Computed values

With GGA-PBEsol, we obtain for ordered Sc0.5Al0.5N (R3m) ((10-10) biaxial strain, ε = -0.75%) an energy relative to the unstrained cell of 1.422 meV/atom and a mean in-plane stress, positive in tension of -2.347 GPa.

With GGA-PBEsol, we obtain for ordered RuGe0.125Si0.875 (R3) a formation energy of -0.65 eV per atom.

With HSE, we obtain for HfVSe4 (Cmmm) (uniaxially strained by +1% along [100]) a magnetic moment of 0.21 μB per atom.

Calculations on cubic barium titanate with HSE yield a calculated band gap of 3.03 eV. Experiment gives it a band gap of 3.41 eV (thermal gap from high-temperature equilibrium conductivity (above 600 C), conductivity minimum vs PO2).

Calculations on Ga3P2N (Cmc2_1) with PET-OMAD-S (machine-learned potential) yield a volume of 16.6 Å³ per atom.

Calculations on ordered In0.5Al0.5Bi (P-4m2) with GGA-PBE yield a calculated band gap of 0.00 eV.

Calculations on CuZnO2 (P3m1) with PBE+U+D3(BJ) yield a calculated band gap of 0.00 eV.

With GGA-PBEsol, we obtain for aluminum sulfide (R3) a lowest optical phonon at the zone centre (negative if imaginary) of 78.55 cm⁻¹, a mean electronic relative permittivity of 5.334, a long-wavelength refractive index (mean over directions) of 2.309 and a birefringence (extraordinary less ordinary index) of 0.045.